DFT results

Calculations on lithium orthotellurate (Li<sub>6</sub>TeO<sub>6</sub>) (R-3, no. 148) with r2SCAN shifted to the HSE06 gap yield a zero-frequency electronic refractive index of 1.69, a high-frequency dielectric constant ε<sub>∞</sub> of 2.87, a real part of the complex refractive index at 589 nm of 1.71, a static electronic birefringence of 0.003, a Δn at 589 nm of 0.004 and a ν<sub>d</sub> of 49.
Measurements on Pb5Ge3O11 (P3) find a refractive index of 2.142 (mean index). With r2SCAN shifted to the HSE06 gap, we obtain for Pb5Ge3O11 (P3) a zero-frequency electronic refractive index of 2.05, a high-frequency dielectric constant ε<sub>∞</sub> of 4.19, a real part of the complex refractive index at 589 nm of 2.11, a static electronic birefringence of 0.012, a Δn at 589 nm of 0.013 and a ν<sub>d</sub> of 21.
Calculations on LiWF5 (C2/c) with r2SCAN+U shifted to the HSE06 gap yield a zero-frequency electronic refractive index of 1.53, a high-frequency dielectric constant ε<sub>∞</sub> of 2.33, a real part of the complex refractive index at 589 nm of 1.55, a static electronic birefringence of 0.030, a Δn at 589 nm of 0.026 and a threshold energy for direct absorption of 1 per micrometer of 4.20 eV.
Calculations on Li<sub>2</sub>LaNpF<sub>8</sub> (I-4, no. 82) with r2SCAN shifted to the HSE06 gap yield a zero-frequency electronic refractive index of 1.53, a high-frequency dielectric constant ε<sub>∞</sub> of 2.34, a real part of the complex refractive index at 589 nm of 1.54, a static electronic birefringence of 0.030, a Δn at 589 nm of 0.033 and a ν<sub>d</sub> of 65.
Calculations on BaSr<sub>2</sub>ZrO<sub>5</sub> (Immm, no. 71) with r2SCAN shifted to the HSE06 gap yield a zero-frequency electronic refractive index of 1.92, a high-frequency dielectric constant ε<sub>∞</sub> of 3.67, a real part of the complex refractive index at 589 nm of 1.95, a static electronic birefringence of 0.022, a Δn at 589 nm of 0.023 and a ν<sub>d</sub> of 36.
With r2SCAN+rVV10 shifted to the HSE06 gap, we obtain for NaGaPaCl<sub>6</sub> (P-31c, no. 163) a zero-frequency electronic refractive index of 1.75, a high-frequency dielectric constant ε<sub>∞</sub> of 3.05, a real part of the complex refractive index at 589 nm of 1.78, a static electronic birefringence of 0.012, a Δn at 589 nm of 0.011 and a ν<sub>d</sub> of 35.
With r2SCAN+U+rVV10 shifted to the HSE06 gap, we obtain for RbTlNiBr4 (P21/m) a zero-frequency electronic refractive index of 1.90, a high-frequency dielectric constant ε<sub>∞</sub> of 3.62, a real part of the complex refractive index at 589 nm of 1.97, a static electronic birefringence of 0.074, a Δn at 589 nm of 0.093 and a ν<sub>d</sub> of 18.
Calculations on FrCuCl<sub>2</sub> (Cmcm, no. 63) with r2SCAN+rVV10 shifted to the HSE06 gap yield a zero-frequency electronic refractive index of 1.84, a high-frequency dielectric constant ε<sub>∞</sub> of 3.39, a real part of the complex refractive index at 589 nm of 1.88, a static electronic birefringence of 0.078, a Δn at 589 nm of 0.092 and a ν<sub>d</sub> of 33.
With r2SCAN shifted to the HSE06 gap + SOC, we obtain for HgPoCl (C2/m, no. 12) a zero-frequency electronic refractive index of 3.46, a high-frequency dielectric constant ε<sub>∞</sub> of 12.0, a real part of the complex refractive index at 589 nm of 2.91, a static electronic birefringence of 2.044, a Δn at 589 nm of 1.024 and a threshold energy for direct absorption of 1 per micrometer of 0.83 eV.
With r2SCAN shifted to the HSE06 gap, we obtain for Li<sub>2</sub>Sr<sub>2</sub>ZrS<sub>5</sub> (C2/m, no. 12) a zero-frequency electronic refractive index of 2.34, a high-frequency dielectric constant ε<sub>∞</sub> of 5.46, a real part of the complex refractive index at 589 nm of 2.53, a static electronic birefringence of 0.156, a Δn at 589 nm of 0.214 and a threshold energy for direct absorption of 1 per micrometer of 2.52 eV.
With r2SCAN+rVV10 shifted to the HSE06 gap, we obtain for K7O2I3 (Cmmm) a zero-frequency electronic refractive index of 1.74, a high-frequency dielectric constant ε<sub>∞</sub> of 3.01, a real part of the complex refractive index at 589 nm of 1.79, a static electronic birefringence of 0.026, a Δn at 589 nm of 0.036 and a threshold energy for direct absorption of 1 per micrometer of 2.62 eV.
Calculations on Sr<sub>4</sub>PSe<sub>2</sub>Cl (I4/mmm, no. 139) with r2SCAN+rVV10 shifted to the HSE06 gap yield a zero-frequency electronic refractive index of 2.25, a high-frequency dielectric constant ε<sub>∞</sub> of 5.05, a real part of the complex refractive index at 589 nm of 2.53, a static electronic birefringence of 0.035, a Δn at 589 nm of 0.203 and a threshold energy for direct absorption of 1 per micrometer of 2.08 eV.